Simulation summary

DD-PBE0 on HSE06 geometries run on monoclinic HfO2 (space group P21/c), Al on Hf's site next to interstitial Cu, charge -1, spin 1/2, about C1 symmetry, nucleus: Cu with 2 O at 1.92 to 1.95 Å, 1 Al at 2.53 Å and 3 Hf at 2.60 to 2.84 Å, part of the defect and with the most spin (remark: not checked against measurements; this charge is never the stable one) finished: quadrupole coupling eQVzz/h of ⁶³Cu = -46.4 MHz